Computed values

crystal & space group & case & functional & remark & result \\
\hline
Bi13O20 & R3 & - & r2SCAN meta-GGA & - & B_0 53 GPa \\
Bi2O3 & P4/nmm & - & HSE06+D3 & - & net spin moment 0.00 μ_B/atom \\
LiAc2NbO6 & P21/c & (010) facet & r2SCAN meta-GGA & - & surface formation energy 0.95 J/m2 \\
Ba2SnSe3F2 & Pnma & - & r²SCAN+rVV10 & - & crystallographic density D_x 5.48 g/cm^3; energy above the lowest-energy combination of other phases -55 meV atom⁻¹; crystal binding energy relative to isolated atoms 4.66 eV per atom \\
VZn & Cmme & - & r2SCAN meta-GGA & - & theoretical VBM–CBM gap 0.00 eV \\
spinel ZnSc2Se4 & - & - & r2SCAN meta-GGA & - & formation energy per atom -1.64 eV per atom \\
Rb10K9In(N3)20 & P1 & - & r²SCAN+rVV10 & - & crystallographic density D_x 2.66 g/cm^3; energy above the lowest-energy combination of other phases 27 meV atom⁻¹; crystal binding energy relative to isolated atoms 4.04 eV per atom \\
Ir3AuSn4 & P21/c & - & r2SCAN meta-GGA & - & volume 20.1 Å3/atom \\
MgAl3As3Te & P3m1 & - & HSE06 hybrid DFT & - & theoretical VBM–CBM gap 1.19 eV \\
Tl2MgO4 & Fd-3m & - & HSE06 hybrid DFT & - & theoretical minimum direct band gap 1.70 eV \\
Y8SnTa3O21 & C2 & (111) facet & r2SCAN meta-GGA & - & surface formation energy 1.18 J/m2 \\
LiRh2O4 & Pmn21 & - & r2SCAN meta-GGA & the magnetic order is undecided & net spin moment 0.13 μ_B/atom \\